First-principles data

r²SCAN+rVV10, with independent particles predicts that IrTe3 [Im-3] has a k_film(365 nm) of 2.43 and an index of refraction of the film at 365 nm of 2.89. r²SCAN+rVV10 with the gap of HSE06, with independent particles predicts that Fe2RuTe3Se3 [Pmn21] has a k_film(365 nm) of 2.50 and an index of refraction of the film at 365 nm of 4.01. r²SCAN+rVV10, with independent particles gives Mn6Al5Si6 [Pmm2] a k_film(365 nm) of 2.23 and an index of refraction of the film at 365 nm of 4.02. r²SCAN, with independent particles gives YB4 [P4/mbm] a k_film(365 nm) of 1.41 and an index of refraction of the film at 365 nm of 2.57. r²SCAN with the gap of HSE06, with independent particles predicts that α-SnO has a k_film(365 nm) of 0.88 and an index of refraction of the film at 365 nm of 3.64. r²SCAN, with independent particles gives NbNi2Zn [P63/mmc] a k_film(365 nm) of 3.41 and an index of refraction of the film at 365 nm of 2.69. r²SCAN+U with the gap of HSE06, with independent particles gives BaNi4O8 [R-3m] a k_film(365 nm) of 0.87 and an index of refraction of the film at 365 nm of 3.15. r²SCAN with the gap of HSE06, with independent particles gives CsFe2As2 [I4/mmm] a k_film(365 nm) of 1.77 and an index of refraction of the film at 365 nm of 2.52. r²SCAN with the gap of HSE06, with independent particles predicts that MnCoSi4 [C2/m] has a k_film(365 nm) of 2.24 and an index of refraction of the film at 365 nm of 3.79. r²SCAN with the gap of HSE06, with independent particles predicts that Bi2O2Te [C2/m] has a k_film(365 nm) of 2.24 and an index of refraction of the film at 365 nm of 3.51. r²SCAN with the gap of HSE06, with independent particles gives PbHfO3 [R3c] a k_film(365 nm) of 0.00 and an index of refraction of the film at 365 nm of 2.53. r²SCAN+U with the gap of HSE06, with independent particles predicts that Rh2WO6 [Pbcn] has a k_film(365 nm) of 1.70 and an index of refraction of the film at 365 nm of 3.25. r²SCAN+U with the gap of HSE06, with independent particles gives Bi25FeO39 [P1] a k_film(365 nm) of 0.00 and an index of refraction of the film at 365 nm of 2.75. r²SCAN with the gap of HSE06, with independent particles gives Mg5Ag2Sb4 [I-4] a k_film(365 nm) of 2.52 and an index of refraction of the film at 365 nm of 4.26. r²SCAN, with independent particles predicts that Hf4CN2 [C2/m] has a k_film(365 nm) of 1.87 and an index of refraction of the film at 365 nm of 2.51. r²SCAN+U, with independent particles gives CuPt3O4 [Cmmm] a k_film(365 nm) of 1.25 and an index of refraction of the film at 365 nm of 2.81. r²SCAN+rVV10 with the gap of HSE06, with independent particles gives Li3AgPb2Te4 [P3m1] a k_film(365 nm) of 2.45 and an index of refraction of the film at 365 nm of 4.08. r²SCAN, with independent particles gives TiRuO4 [Cmmm] a k_film(365 nm) of 1.39 and an index of refraction of the film at 365 nm of 2.81. r²SCAN with the gap of HSE06, with independent particles gives half-Heusler LiAlSi a k_film(365 nm) of 3.80 and an index of refraction of the film at 365 nm of 5.46. r²SCAN+rVV10 with the gap of HSE06, with independent particles gives Sc2Ge2Se5 [P-3m1] a k_film(365 nm) of 3.47 and an index of refraction of the film at 365 nm of 3.36. r²SCAN+rVV10 with the gap of HSE06, with independent particles gives Cd4Te3Se [Pmm2] a k_film(365 nm) of 0.84 and an index of refraction of the film at 365 nm of 3.26. r²SCAN with the gap of HSE06, with independent particles gives HfZrPt2Ge2 [P-4m2] a k_film(365 nm) of 3.24 and an index of refraction of the film at 365 nm of 4.20. r²SCAN, with independent particles gives Ta2N [P-31m] a k_film(365 nm) of 2.69 and an index of refraction of the film at 365 nm of 3.00. r²SCAN+U with the gap of HSE06, with independent particles gives TiOSe [P213] a k_film(365 nm) of 1.85 and an index of refraction of the film at 365 nm of 4.16.